First-principles data

Compound, System, Functional, Remark, Initial-state Ga 1s binding-energy shift (relative to its element's mean in the defect-free film) [eV], Initial-state Ga 1s binding-energy shift (relative to the same atom without the defect) [eV]
Ga2O3 in the amorphous phase, "Ga atom (bonded to 4 O; to 5 O without the defect; 2.88 Å from the defect) at an O vacancy holding two H (charge +2; as one H on metal and a hydroxyl; the missing O was bonded to 3 Ga; nearest metals Ga at 1.7 Å, Ga at 2.1 Å, Ga at 2.9 Å, Ga at 3.3 Å and Ga at 3.4 Å)", DFT-r2SCAN, "not checked against measurements; a learned potential made the glass; without the cell's charged background, about 0.2 eV higher per unit of positive charge; with the core hole its sign may differ", 0.66, 0.40
amorphous In-Ga-Zn oxide (In:Ga:Zn = 3:1:2), "Ga atom (bonded to 5 O; to 4 O without the defect; 3.25 Å from the defect) at an O vacancy with one H 4.0 Å away (charge -1; as H on metal; the missing O was bonded to 2 In and 2 Zn; the metals nearest to the vacant site are In at 1.3 Å, In at 1.7 Å, In at 2.8 Å, Zn at 3.8 Å and Ga at 3.8 Å)", DFT-r2SCAN, "not checked against measurements; a learned potential made the glass; metals trap two of the electrons, and in HSE06 such forms are almost never as stable as charge +1; without the cell's charged background, about 0.2 eV higher per unit of positive charge; with the core hole its sign may differ", -0.03, -0.24
amorphous In-Ga-Zn-O (In:Ga:Zn = 2:3:1), "Ga atom (neighbours O at 1.84, 1.85 and 1.86 Å; H at 1.56 Å; nearest metal Ga at 3.13 Å; 1.56 Å from the defect) at an O vacancy holding two H (charge 0; as two H on metals; the missing O was bonded to 1 In and 2 Ga; nearest metals Ga at 2.0 Å, In at 2.1 Å, Ga at 2.5 Å, In at 3.0 Å and Ga at 3.4 Å)", DFT-r2SCAN, not checked against measurements; a learned potential made the glass; with the core hole its sign may differ, -0.24, 0.07
amorphous Ga-Zn mixed oxide with a molar Ga-to-Zn ratio of 5:1, "Ga atom (bonded to 4 O; 3.24 Å from the defect) at interstitial H (charge -1; as H on metal; nearest metals Ga at 1.5 Å, Ga at 2.7 Å, Ga at 2.8 Å, Ga at 3.2 Å and Zn at 3.4 Å)", DFT-r2SCAN, "not checked against measurements; a learned potential made the glass; usually not the lowest form at this charge; without the cell's charged background, about 0.2 eV higher per unit of positive charge; with the core hole its sign may differ", -0.09, 0.09
amorphous In-Ga mixed oxide with a molar In-to-Ga ratio of 1:2, "Ga atom (bonded to 4 O; 2.91 Å from the defect) at an O vacancy holding two H (charge +2; as one H on metal and a hydroxyl; the missing O was bonded to 2 In and 1 Ga; nearest metals Ga at 1.9 Å, In at 2.3 Å, In at 2.4 Å, In at 3.4 Å and Ga at 3.5 Å)", DFT-r2SCAN, "not checked against measurements; a learned potential made the glass; includes a lasting rearrangement of the glass; without the cell's charged background, about 0.2 eV higher per unit of positive charge; with the core hole its sign may differ", 0.09, -0.02
amorphous Ga-Zn mixed oxide with a molar Ga-to-Zn ratio of 1:2, "Ga atom (bonded to 4 O; 3.85 Å from the defect) at an O vacancy holding one H (charge -1; as H on metal; the missing O was bonded to 1 Ga and 2 Zn; nearest metals Zn at 1.4 Å, Ga at 1.6 Å, Zn at 2.3 Å, Zn at 3.2 Å and Zn at 3.3 Å)", DFT-r2SCAN, "not checked against measurements; a learned potential made the glass; metals trap two of the electrons, and in HSE06 such forms are almost never as stable as charge +1; without the cell's charged background, about 0.2 eV higher per unit of positive charge; with the core hole its sign may differ", -0.51, 0.04
amorphous In-Ga mixed oxide with a molar In-to-Ga ratio of 1:5, "Ga atom (bonded to 5 O; 3.10 Å from the defect) at interstitial H (charge -1; as H on metal; nearest metals Ga at 1.5 Å, Ga at 2.7 Å, Ga at 2.8 Å, Ga at 2.9 Å and Ga at 3.1 Å)", DFT-r2SCAN, "not checked against measurements; a learned potential made the glass; usually not the lowest form at this charge; without the cell's charged background, about 0.2 eV higher per unit of positive charge; with the core hole its sign may differ", 0.50, -0.28
a-InGaZnO4 cooled at a rate of 3 × 10¹² K/s, "Ga atom (bonded to 5 O; 3.73 Å from the defect) at interstitial H (charge +1; as a hydroxyl; nearest metals In at 2.6 Å, In at 2.6 Å, In at 2.6 Å, Zn at 2.7 Å and Zn at 3.0 Å)", DFT-r2SCAN, "not checked against measurements; a learned potential made the glass; without the cell's charged background, about 0.2 eV higher per unit of positive charge; with the core hole its sign may differ", -0.19, 0.05
amorphous In-Ga-Zn-O (In:Ga:Zn = 1:4:1), "Ga atom (bonded to 4 O; 3.48 Å from the defect) (the higher in shift of 2 such) at an O vacancy (charge +2; the missing O was bonded to 3 Ga; nearest metals Ga at 2.4 Å, Ga at 2.7 Å, Ga at 2.9 Å, Ga at 3.3 Å and Ga at 3.5 Å)", DFT-r2SCAN, "not checked against measurements; a learned potential made the glass; without the cell's charged background, about 0.2 eV higher per unit of positive charge; with the core hole its sign may differ", 0.60, 0.16
amorphous In-Ga-Zn-O (In:Ga:Zn = 1:2:1), "Ga atom (bonded to 5 O; 3.95 Å from the defect) at interstitial H (charge -1; as H on metal; nearest metals Zn at 1.6 Å, Ga at 1.8 Å, Ga at 2.6 Å, Ga at 3.2 Å and In at 3.2 Å)", DFT-r2SCAN, "not checked against measurements; a learned potential made the glass; usually not the lowest form at this charge; includes a lasting rearrangement of the glass; without the cell's charged background, about 0.2 eV higher per unit of positive charge; with the core hole its sign may differ", -0.11, -0.13
amorphous In-Ga-Zn-O (In:Ga:Zn = 3:2:1), "Ga atom (neighbours O at 1.83, 1.86 and 1.91 Å; H at 1.60 Å; nearest metal In at 2.94 Å; 1.6 Å from the defect) at an O vacancy with one H 2.0 Å away (charge -1; as H on metal; the missing O was bonded to 3 In and 1 Ga; the metals nearest to the vacant site are Ga at 1.8 Å, In at 1.8 Å, In at 2.2 Å, In at 2.4 Å and Ga at 3.8 Å)", DFT-r2SCAN, "not checked against measurements; a learned potential made the glass; it may ionize in a larger cell; metals trap two of the electrons, and in HSE06 such forms are almost never as stable as charge +1; without the cell's charged background, about 0.2 eV higher per unit of positive charge; with the core hole its sign may differ", 0.07, 0.10
amorphous Ga-Zn mixed oxide with a molar Ga-to-Zn ratio of 1:1, "Ga atom (bonded to 4 O; 3.22 Å from the defect) at an O vacancy holding one H (charge -1; as H on metal; the missing O was bonded to 1 Ga and 3 Zn; nearest metals Zn at 1.7 Å, Zn at 1.9 Å, Ga at 2.2 Å, Zn at 2.6 Å and Ga at 3.2 Å)", DFT-r2SCAN, "not checked against measurements; a learned potential made the glass; metals trap two of the electrons; without the cell's charged background, about 0.2 eV higher per unit of positive charge; with the core hole its sign may differ", -0.33, -0.13
amorphous In-Ga mixed oxide with a molar In-to-Ga ratio of 1:1, "Ga atom (neighbours O at 1.84, 1.88 and 1.90 Å; H at 1.54 Å; nearest metal In at 3.02 Å; 1.54 Å from the defect) at an O vacancy with one H 3.7 Å away (charge -1; as H on metal; the missing O was bonded to 1 In and 2 Ga; the metals nearest to the vacant site are In at 1.5 Å, In at 2.0 Å, In at 2.4 Å, In at 3.3 Å and Ga at 3.3 Å)", DFT-r2SCAN, "not checked against measurements; a learned potential made the glass; it may ionize in a larger cell; metals trap two of the electrons, and in HSE06 such forms are almost never as stable as charge +1; without the cell's charged background, about 0.2 eV higher per unit of positive charge; with the core hole its sign may differ", -0.09, 0.03
amorphous Ga-Zn mixed oxide with a molar Ga-to-Zn ratio of 2:1, "Ga atom (bonded to 4 O; 2.24 Å from the defect) at an O vacancy holding two H (charge 0; as two H on metals; the missing O was bonded to 2 Ga and 2 Zn; nearest metals Ga at 2.2 Å, Ga at 2.4 Å, Zn at 2.5 Å, Zn at 2.6 Å and Ga at 3.6 Å)", DFT-r2SCAN, not checked against measurements; a learned potential made the glass; with the core hole its sign may differ, -0.11, 0.07
amorphous In-Ga-Zn-O (In:Ga:Zn = 1:3:2), "Ga atom (with a share of the trapped electrons; neighbours O at 1.84, 1.89 and 1.91 Å; nearest metal In at 2.70 Å; 1.37 Å from the defect) at an O vacancy with one H 3.8 Å away (charge -1; as H on metal; the missing O was bonded to 3 Ga; the metals nearest to the vacant site are Ga at 1.4 Å, In at 2.1 Å, Zn at 2.4 Å, Ga at 3.3 Å and Ga at 3.4 Å)", DFT-r2SCAN, "not checked against measurements; a learned potential made the glass; metals trap two of the electrons, and in HSE06 such forms are almost never as stable as charge +1; without the cell's charged background, about 0.2 eV higher per unit of positive charge; with the core hole its sign may differ", -0.10, -0.04